Ta2V3Cu in P6_3/mmc, #194 by DFT (r2SCAN) -> magnetic moment per atom 0.0 Bohr magnetons per atom
Ta6Ni5B4 in Imm2, #44 by DFT (PBE) -> magnetic moment per atom 0.0 Bohr magnetons per atom
CaCd2F6 in Immm, #71 by DFT (r2SCAN) -> magnetic moment per atom 0.0 Bohr magnetons per atom
K4ZnSb2 in R-3m by DFT (PBE) -> magnetic moment per atom 0.0 Bohr magnetons per atom
TlAl2TeBr5 in P1 by HSEsol -> magnetic moment per atom 0.0 Bohr magnetons per atom
Al2TaO5F in C2/m, #12 by r²SCAN+D4 -> magnetic moment per atom 0.0 Bohr magnetons per atom
HgI2 in Pnma, #62 by r²SCAN+D4 -> magnetic moment per atom 0.0 Bohr magnetons per atom
NiAs-type FeSb by DFT (r2SCAN) -> magnetic moment per atom 0.0 Bohr magnetons per atom